DFT results

1. bare Ru(0001) versus amorphous Si3N4 with 4.3 NH2 and 4.3 NH per nm², initial uptake of bis(2,4-dimethylpentadienyl)ruthenium with no inhibitor, precursor at 10 Pa: transition-state theory on optB88-vdW//r²SCAN+rVV10 (no better than guessing on published processes) (remark: r2SCAN+rVV10 missed its lab check on sticking probabilities; first steps on ideal surfaces, not a film's selectivity; one patch of a glass that a learned potential made; the slab has a lower form; this approach missed its lab check on selectivity; uptake on Ru(0001) may be too high; uptake on Si3N4 may be too high) log10 of the uptake selectivity for Ru(0001) over Si3N4 (ratio of rates) at 150 °C 6.8, log10 of the uptake selectivity for Ru(0001) over Si3N4 (ratio of rates) at 250 °C 6.7, log10 of the uptake selectivity for Ru(0001) over Si3N4 (ratio of rates) at 350 °C 6.5